Computed values

PET-OMat-S (machine-learned potential) predicts that In3Al2P2N2As (space group Pm) (+2% uniaxial strain along [001]) has a strain energy of 3.256 meV atom⁻¹ and a tension-positive uniaxial stress of 2.576 GPa.
r²SCAN predicts that Sr2RhAl (space group R3m) has a volumetric mass density of 3.812 g/cm^3, a mean distance to the closest neighbouring atom of 2.884 Å, a length of lattice vector a of 4.269 Å, a unit cell dimension c of 25.27 Å and an average nearest-neighbor distance at the 3-coordinate Rh site of 2.464 Å.
r2SCAN+rVV10 predicts that C4H8CuN2O4 (space group P21/c) (at 2 GPa) has a maximum local spin moment of 0.640 μB.
GGA-PBEsol gives Fe4Sn5Si3 (space group C2) a formation energy from the elements of 0.00 eV atom⁻¹.
GGA-PBEsol predicts that Zr2FeRh (space group P4/mmm) has a V/N of 16.4 Å³/atom.
GGA-PBEsol gives FeNbF6 (space group Fm-3m) (no spin) a density of states N(E) averaged over approximately E_F ± 0.4 eV of 1.353 states/eV per atom and a relative energy vs. the run started from ferromagnetic order of 1707 meV per Fe atom.
SCAN gives NaLi2AcP2 (space group P-3m1) an electron band mass of 0.49 m₀.
PBEsol+DMFT gives Mn2Fe2Co3 (space group Cm) a largest paramagnetic-state d-shell local moment at long times of 1.889 μB and a largest instantaneous d-shell magnetic moment of 2.644 μB.
r²SCAN predicts that CsGeBi (space group P63mc) has a V/N of 38.8 Å³/atom.
r²SCAN gives 4H-germanium (+3% shear strain between [0001] and [11-20]) a strain energy of 3.027 meV atom⁻¹ and a shear stress of 1.402 GPa.
r²SCAN predicts that Ru2RhNi2Pt5 (space group R-3m) has a formation energy from the elements of 0.21 eV atom⁻¹.
PBEsol+DMFT gives potassium manganese chloride (space group Pm-3m) a largest paramagnetic-state d-shell local moment at long times of 4.853 μB and a largest instantaneous d-shell magnetic moment of 4.868 μB.